DFT results

r2SCAN+rVV10 predicts that SbAs (R3m) has a mean Bader charge (Sb) of 0.44 e and a mean Bader charge (As) of -0.44 e.

DFT-r2SCAN predicts that Pt2PdNi (P4/mmm, No. 123) has a mean Bader charge (Ni) of 0.50 e, a mean Bader charge (Pd) of 0.09 e and a mean Bader charge (Pt) of -0.30 e.

r2SCAN+rVV10 gives C6H8ClN3O2 (P2_1/c, No. 14) a mean Bader charge (C) of 0.48 e, a mean Bader charge (H) of 0.10 e, a mean Bader charge (O) of -0.51 e, a mean Bader charge (N) of -0.76 e and a mean Bader charge (Cl) of -0.32 e.

DFT-r2SCAN gives Y5Al2Sn (I4/mcm) a mean Bader charge (Y) of 1.34 e, a mean Bader charge (Al) of -2.06 e and a mean Bader charge (Sn) of -2.44 e.

r2SCAN+rVV10 gives Sn6Te3Se2S (C2/m, No. 12) a mean Bader charge (Sn) of 0.82 e, a mean Bader charge (Te) of -0.71 e, a mean Bader charge (Se) of -0.90 e and a mean Bader charge (S) of -1.03 e.

DFT-r2SCAN gives CuAuZnAl (F-43m) a mean Bader charge (Cu) of -0.31 e, a mean Bader charge (Au) of -1.82 e, a mean Bader charge (Zn) of 0.41 e and a mean Bader charge (Al) of 1.72 e.

DFT-r2SCAN predicts that Tl3AsO4 (P6_3, No. 173) has a mean Bader charge (Tl) of 0.73 e, a mean Bader charge (As) of 2.75 e and a mean Bader charge (O) of -1.23 e.

DFT-r2SCAN gives SnPd6Ti5 (Immm, No. 71) a mean Bader charge (Ti) of 1.28 e, a mean Bader charge (Pd) of -1.09 e and a mean Bader charge (Sn) of 0.12 e.

DFT-r2SCAN gives Pd3Se (Cmcm, No. 63) a mean Bader charge (Pd) of 0.04 e and a mean Bader charge (Se) of -0.13 e.

DFT-r2SCAN predicts that Tm4Te4O26S4 (P-1, No. 2) has a mean Bader charge (Tm) of 2.34 e, a mean Bader charge (Te) of 2.43 e, a mean Bader charge (S) of 4.14 e and a mean Bader charge (O) of -1.37 e.

DFT-r2SCAN predicts that RuZnCa2O6 (C2/m, No. 12) has a mean Bader charge (Ca) of 1.62 e, a mean Bader charge (Zn) of 1.42 e, a mean Bader charge (Ru) of 2.23 e and a mean Bader charge (O) of -1.15 e.

DFT-r2SCAN gives B2 BeRh a mean Bader charge (Rh) of -1.57 e and a mean Bader charge (Be) of 1.57 e.

DFT-r2SCAN gives CuAg4 (I4/mmm) a mean Bader charge (Cu) of 0.12 e and a mean Bader charge (Ag) of -0.03 e.

r2SCAN+U+rVV10 predicts that Co2CdCsCl8 (P-1, No. 2) has a mean Bader charge (Cs) of 0.88 e, a mean Bader charge (Cd) of 1.25 e, a mean Bader charge (Co) of 1.30 e and a mean Bader charge (Cl) of -0.59 e.

DFT-r2SCAN gives PtPd2Mg3Y3 (P-62m, No. 189) a mean Bader charge (Y) of 1.61 e, a mean Bader charge (Mg) of 1.39 e, a mean Bader charge (Pd) of -2.68 e and a mean Bader charge (Pt) of -3.64 e.

DFT-r2SCAN predicts that InZnAg6 (R-3, No. 148) has a mean Bader charge (Ag) of -0.12 e, a mean Bader charge (Zn) of 0.28 e and a mean Bader charge (In) of 0.45 e.

r2SCAN+rVV10 predicts that C30H28S2 (P-1, No. 2) has a mean Bader charge (C) of -0.05 e, a mean Bader charge (H) of 0.03 e and a mean Bader charge (S) of 0.32 e.

DFT-r2SCAN predicts that In2Zn4Sr3 (C2/m, No. 12) has a mean Bader charge (Sr) of 1.34 e, a mean Bader charge (Zn) of -0.62 e and a mean Bader charge (In) of -0.77 e.

DFT-r2SCAN predicts that Ir2In2Ga (Immm) has a mean Bader charge (Ir) of -1.10 e, a mean Bader charge (In) of 0.79 e and a mean Bader charge (Ga) of 0.62 e.

DFT-r2SCAN predicts that GaAu2Ba (Pnma, No. 62) has a mean Bader charge (Ba) of 1.32 e, a mean Bader charge (Au) of -0.81 e and a mean Bader charge (Ga) of 0.29 e.

r2SCAN+rVV10 predicts that YbN3O9 (P2_1/c, No. 14) has a mean Bader charge (Yb) of 2.23 e, a mean Bader charge (N) of 0.90 e and a mean Bader charge (O) of -0.55 e.

r2SCAN+rVV10 predicts that PtY6Ge2Se3 (C2/m, No. 12) has a mean Bader charge (Y) of 1.77 e, a mean Bader charge (Pt) of -2.05 e, a mean Bader charge (Ge) of -2.05 e and a mean Bader charge (Se) of -1.49 e.

r2SCAN+U+rVV10 gives FrFeI3 (C2/c) a mean Bader charge (Fr) of 0.84 e, a mean Bader charge (Fe) of 1.08 e and a mean Bader charge (I) of -0.64 e.

DFT-r2SCAN gives Pt5ZrSi (P4/mmm, No. 123) a mean Bader charge (Zr) of 1.98 e, a mean Bader charge (Pt) of -0.69 e and a mean Bader charge (Si) of 1.47 e.